triclinic barium aluminate (P1) | r²SCAN | net spin moment: 0.00 μB/atom
trigonal Li2CaSe2 (P-3m1) | r2SCAN+rVV10 | net spin moment: 0.00 μB/atom
La3AlTe6 (Cmc21) | r²SCAN | net spin moment: 0.00 μB/atom
Sr3Mg3Pt5TiO18 (C2) | r²SCAN | net spin moment: 0.00 μB/atom
La2(N3)NF2 (C2/m) | r2SCANh | net spin moment: 0.00 μB/atom
tetragonal CsCuGeSe3 (P4212) | HSE06 | net spin moment: 0.00 μB/atom
rhombohedral CaSm2Ni2 (R-3m) | r²SCAN (remark: 4f moments left out; the magnetic order is undecided) | net spin moment: 0.03 μB/atom
CuZnAuI4 (I-4) | r2SCAN+rVV10 | net spin moment: 0.00 μB/atom
trigonal Te9S (P3121) | r²SCAN | net spin moment: 0.00 μB/atom
tetragonal TbPbSn2 (P4/mmm) | r2SCAN+rVV10 (remark: 4f moments left out) | net spin moment: 0.00 μB/atom
tetragonal Zn3SnSb4 (I-42m) | r²SCAN | net spin moment: 0.00 μB/atom
tetragonal LaNi2Si2 (I4/mmm) | r²SCAN | net spin moment: 0.00 μB/atom